DFT results

When the barium magnesium silicide Ba6Mg23Si [#225] is calculated with r²SCAN, the crystallographic density Dx is 2.61 g/cm³, the energy relative to competing phases is 51 meV atom⁻¹, the E_coh is 1.94 eV/atom and the electronic DOS g(EF) is 0.53 per eV per atom. We ran r²SCAN on cubic spinel ZnIn2O4 and found that its crystallographic density Dx is 6.71 g/cm³, its energy relative to competing phases is 33 meV atom⁻¹ and its E_coh is 4.28 eV/atom. We ran r2SCAN+rVV10 on chalcopyrite AgInSe2 [I-42d] and found that its crystallographic density Dx is 5.73 g/cm³, its energy relative to competing phases is -18 meV atom⁻¹ and its E_coh is 3.30 eV/atom. Experiment gives AgInSe2 (I-42d) a density of 5.8 g/cm³ (chalcopyrite) and a cohesive energy of 3.122 eV per atom (mass spectrometry). We ran r²SCAN on PbNb2O6 [Pbcn] and found that its crystallographic density Dx is 6.58 g/cm³, its energy relative to competing phases is 13 meV atom⁻¹ and its E_coh is 6.21 eV/atom. When PbNb2O6 (phase not stated) is measured, the density is 6.6 g/cm³ (298 K). When Tl2AgBrCl2 [P1] is calculated with r²SCAN, the crystallographic density Dx is 6.60 g/cm³ and the energy relative to competing phases is 0 meV atom⁻¹. When CdGe6Te7 [#160] is calculated with r2SCAN+rVV10, the crystallographic density Dx is 6.13 g/cm³ and the E_coh is 3.17 eV/atom. We ran r²SCAN on the nickel germanide NiGe2 [#225] and found that its crystallographic density Dx is 7.39 g/cm³, its energy relative to competing phases is 63 meV atom⁻¹, its E_coh is 4.25 eV/atom and its electronic DOS g(EF) is 0.34 per eV per atom. When the thorium ruthenium boride ThRu4B4 [#142] is calculated with r²SCAN, the crystallographic density Dx is 10.49 g/cm³, the energy relative to competing phases is -68 meV atom⁻¹, the E_coh is 6.79 eV/atom and the electronic DOS g(EF) is 0.13 per eV per atom.